| crystal | system | functional | remark | mean bond length of Sr [Å] | shortest bond of Sr [Å] | effective coordination number of Sr | largest displacement of Sr from its ideal site [Å] | mean bond length of Bi [Å] | shortest bond of Bi [Å] |
|---|---|---|---|---|---|---|---|---|---|
| perovskite SrZrO3 with 1 Bi for Sr and 1 K for Sr in 8 formula units | lowest arrangement found, stress-free, space group P1 | r2SCAN+rVV10 | not checked against measurements; functionals give different space groups | 2.670 | 2.490 | 7.9 | 0.25 | 2.415 | 2.318 |